Computed values

Formula; Space group; Case; Method; Remark; Result
Pd/Ir(111) (single adatom, B step, triangular microfacet); -; -; r2SCAN+rVV10; the program warned about an electronic state; step-foot site energy referenced to the terrace -0.732 eV
atomic F adsorbed on Si-terminated C54-TiSi2(111) precovered with 15.4 F per nm²; -; supercell area of 1.36 nm²; rev-vdW-DF2; "the surface itself rearranges; the layer rearranges into a lower form than its reference; an adsorbed state may be short-lived; the layer has a lower arrangement that the search missed; may include a further rebuilding of the surface"; "shortest interfacial F–Si bond, adsorbate F to surface Si 1.68 angstrom; shortest interfacial F–Ti bond, adsorbate F to surface Ti 2.22 angstrom"
cubic NiAl; Pm-3m; Ru diffusing by the vacancy mechanism, initial configuration Ru on Al site plus V(Al), ground-state pair has Ru shifted to the Ni site; RPBE on r2SCAN geometries; "not checked against measurements; a lower, disordered structure isn't counted; an upper bound; activation energies built on it missed their lab check"; "3D migration barrier 2.06 eV; energy of the highest solute–vacancy exchange transition state above the lowest-energy solute–vacancy pair 1.14 eV"
amorphous Ga-Zn mixed oxide with a molar Ga-to-Zn ratio of 5:1; -; O atom (bonded to 3 Ga at 1.84 to 1.99 Å), melt-quench model no. 7, without defects; DFT-r2SCAN; "such values missed their lab check; a learned potential made the glass"; "¹⁷O quadrupolar coupling constant C_Q 5.19 MHz; electric-field-gradient (EFG) asymmetry η 0.14"
amorphous-phase InGaZnO4; -; "H atom (neighbours Ga at 1.74 Å (which has 4 O), Zn at 1.79 Å (4 O); nearest O at 2.45 and 2.48 Å) at an O vacancy holding one H (charge 0; as H on metal; the missing O was bonded to 2 In and 1 Zn; nearest metals In at 2.0 Å, In at 2.0 Å, Zn at 2.2 Å, Ga at 2.9 Å and Ga at 3.0 Å)"; DFT-r2SCAN; "a learned potential made the glass; it may ionize in a larger cell; this form is never the stable one in HSE06"; s-orbital spin population in the atom's PAW sphere 0.021 electrons
MgZnO2 in space group Pmc2₁ doped to 2.6×10²¹ cm⁻³ with Mo on the Mg sublattice (12.5% of sites); -; ordered alloy, periodic array of neutral dopants, at the undoped r2SCAN lattice, site symmetry 1, no spin-orbit coupling; HSE06 on r2SCAN geometries; "not checked against measurements; the host is distorted throughout the cell; another form is close in energy, and other methods may prefer it"; "computed mean energy of the third-lowest majority-spin in-gap impurity band relative to the VBM 2.64 eV; computed bottom of the third-lowest majority-spin impurity band in the gap (above the valence band edge) 2.39 eV; computed top of the third-lowest majority-spin impurity band in the gap (above the valence band edge) 2.71 eV; degree of filling of the third-lowest majority-spin impurity band in the band gap 100 %; share on Mo of the third-lowest majority-spin impurity band in the gap 43 %; share on Mo's neighbors of the third-lowest majority-spin impurity band in the gap 17 %"
monoclinic ZrO2; P21/c; Cr_Zr, charge -2, spin 2, about C1 symmetry, nucleus: Zr with 7 O at 2.05 to 2.32 Å, 3.52 Å from the atom with the most spin; DFT-HSE06; -; "atomic spin population (Voronoi partitioning) 0.006 electrons; s-orbital spin population in the atom's PAW sphere 0.001 electrons; d contribution to the site's PAW-sphere spin magnetisation 0.005 electrons"
aqueous half-reaction [Cu(C5H10NO2S)(H2O)3]⁺ + e⁻ → [Cu(C5H10NO2S)(H2O)2] + H2O; -; ligand, in any protonation state: L-methioninate; r2SCAN-D4/SMD//B3LYP-D4 with no outer waters and a literature proton hydration energy; "the same calculation in ωB97M-V/SMD missed its lab check; the method's mean absolute error on like measurements is 0.26 V"; standard reduction potential on the SHE scale 0.00 V
Ho-doped polar orthorhombic Hf0.5Zr0.5O2 (Pca2₁) with Ho on 12.5% of cation sites and charge-compensating vacancies on 3.12% of O sites; -; fully relaxed Hf14Zr14Ho4O62 supercell, one special quasi-random structure; DFT-HSE06; not checked against measurements; "Hill average of the bulk modulus, KH 200 GPa; Hill shear modulus, GH 90 GPa"
HfO2/SiO2 on Si0.75Ge0.25(001) strained to Si; -; "added Sb atom (bonded to 1 O at 2.02 Å, 1 Si at 2.56 Å and 1 Ge at 2.58 Å; 0.3 Å into the Si0.75Ge0.25 from the Si0.75Ge0.25/SiO2 interface at the channel's upper face) at a Si dangling bond (backed by one Ge, one O and one Si) with Sb in place of the Si (charge 0; 0.3 Å into the Si0.75Ge0.25 from the Si0.75Ge0.25/SiO2 interface at the channel's upper face) in a stack"; PBEsol ΔSCF on HSE06 geometries; "atoms' shifts narrowly missed their lab check; one small model of the interface; the alloy is an ordered stand-in"; Sb 3d core-electron binding energy shift (ΔCEBE) from gas-phase SbH3 (vacuum-level reference) to the solid (Si0.75Ge0.25 VBM reference) -6.86 eV
second intermediate in the aqueous oxidation of the Si-Si bond of Si(SiH3)3-SiH3 (a cluster model of silicon) by H2O2 with HF; -; "3 further explicit waters, etchant at 1 mol/L, its parts already together, multistep oxidation; at this point: with the bond broken and nothing in its place"; ωB97M-V/SMD//B3LYP-D4; -; "Si-Si WBO (bond to leaving group) 0.14; IAO charge on the central Si atom -0.52 e; IAO atomic charge on the departing Si atom 1.04 e"
wet-chemical oxidation of the Ge-Ge bond in a GeH(OH)2-GeH3 cluster representing germanium by aqueous ClO⁻; -; extra explicit H2O: 3, etchant: 1 mol/L, reaction type: multistep oxidation; r2SCAN-D4/SMD//B3LYP-D4; this method missed its lab check; "free energy of the pre-reaction complex with respect to the isolated reactants at 25 °C 14.9 kJ mol⁻¹; relative Gibbs energy of the intermediate adduct (25 °C, separated reactants taken as zero) 28.5 kJ mol⁻¹; Gibbs energy of the second transition state relative to the separated reactants (Ge-O forms, Ge-Ge breaks and O-Cl breaks, 25 °C) 40.9 kJ/mol; product-complex free energy at 25 °C, referenced to the free reactants -342.6 kJ mol⁻¹"
a 3-layer stack of InSe in AbbA BccB CaaC stacking; -; sites lettered from the bottom, anions in capitals; optB86b-vdW; "not checked against measurements; sensitive to the choice of valence shells"; interlayer binding energy per interface 18.84 meV Å⁻²
quartz (SiO2); P3221; C_O-Ge_Si complex, most stable geometry for each charge state; DD-r2SCAN; "the supercell may bias an open shell's anisotropy; not checked against measurements"; "lowest principal value of the force dipole tensor at defect charge q = -1, Fermi level at the top of the valence band (positive when it dilates the crystal) -0.1 eV; intermediate principal value of the elastic dipole tensor (positive = expansive) for charge state -1, Fermi level at the VBM 1.6 eV; highest principal component of the elastic dipole tensor, P_max (charge state -1, Fermi level at the valence band maximum, positive for expansion of the host) 7.5 eV"
OH-covered Si(111), one OH per surface Si, after OH→F exchange of 2.6 groups per nm²; -; removal of one surface atom as SiF2(g), 1.15 nm² supercell; r2SCAN+rVV10; "not checked against measurements; an upper bound"; removal energy at the easiest site found, with any ligands taken from the surface 4.50 eV
tetragonal ordered AlSb0.5As0.5; P-4m2; Au_i, chemically ordered alloy, growth conditions giving the lowest formation energy, Δμ(Au) = -0.42 eV with respect to elemental Au; r2SCAN+rVV10 with HSE06 band edges; "a lower state may be missing; not checked against measurements"; "defect formation energy ΔHD,q (q = +1, EF = EV) 1.30 eV; defect formation energy ΔHD,q (q = -1, EF = EV) 3.34 eV; defect formation energy E^f for a mid-gap Fermi level 1.96 eV"
orthorhombic PdSi; Pnma; free-standing [001] NW (diameter 0.93 nm), 28 atoms per unit cell, composition Pd14Si14, T = 300 K, transport along the wire axis; DFT-r2SCAN; "not checked against measurements; partly reconstructed from the ideal cut"; "ballistic conductance at E − EF = -0.2 eV 1.88 G₀; ballistic conductance at E − EF = -0.1 eV 1.99 G₀; ballistic conductance at E − EF = +0.1 eV 1.92 G₀; ballistic conductance at E − EF = +0.2 eV 2.70 G₀"
cubic IrAl; Pm-3m; Si diffusing by the vacancy mechanism, on the Ir sublattice, in a pair with one Ir vacancy; optB86b-vdW on r2SCAN geometries; not checked against measurements; vacancy–solute binding energy, positive for attraction 0.07 eV
reaction Rh(EtCp)(chd)* → Rh(EtCp)* + chd* on Rh(111) precovered with 5.7 NH per nm²; -; 1.57 nm² cell, chd: 1,3-cyclohexadiene; RPBE//rev-vdW-DF2; "the path may rise further; a lower path may have been missed; only an estimate, as no saddle converged; the reactant is unbound in this method, so this means little"; energy barrier for the surface reaction from the adsorbed initial state 1.83 eV
amorphous In-Zn oxide (In:Zn = 1:2); -; "Zn atom (with a share of the trapped electrons; neighbours O at 1.87, 1.89 and 1.89 Å; nearest metal Zn at 2.91 Å; 2.4 Å from the defect) at an O vacancy (charge 0; the missing O was bonded to 2 In and 2 Zn; nearest metals In at 1.5 Å, Zn at 1.9 Å, Zn at 2.4 Å, In at 2.5 Å and Zn at 2.9 Å)"; DFT-r2SCAN; "a learned potential made the glass; includes a lasting rearrangement of the glass"; increase in s-electron count within the atomic sphere relative to the same atom without the defect 0.06
trigonal Nb2N; P-31m; Cl_i, ground-state site, kick-out geometry with Cl on the N site, Cl neighbors: 6 Nb and 1 N, matrix N shifted off-lattice; DFT-r2SCAN; -; "lowest of the three local vibrational mode energies of Cl (host atoms fixed) 43 meV; Cl LVM energy (middle of 3 modes, fixed host) 43 meV; highest vibrational mode energy ħω of Cl (host atoms fixed) 45 meV"
alpha-Al2O3; -; N_O-Si_Al complex, charge -1, spin 1/2, about C1 symmetry, nucleus: O with 3 Al at 1.79 to 1.91 Å, 2.37 Å from the atom with the most spin; DFT-HSE06; this charge is never the stable one; l = 1 component of the spin population in the atom's PAW sphere 0.043 electrons
HfF4(-111); -; reaction Hf* + 4 F* + 3 Zn(C2H5)2(g) → Hf vacancy + HfF(C2H5)3(g) + 3 ZnF(C2H5)(g) at a top Hf atom (originally bonded to 6 F), 1.78 nm² cell; r2SCAN+rVV10; this method missed its lab check on which materials etch; overall reaction energy per atom removed 6.47 eV
the reactant complex of the gas-phase protolysis Al(CH3CH(CH3)O)(CH3)2 + CH3SH → Al(CH3CH(CH3)O)(CH3S)(CH3) + CH4; -; singlet; r2SCAN-D4//ωB97X-D3(BJ); not checked against measurements; enthalpy relative to the separated reactants at 298 K -58.4 kJ mol⁻¹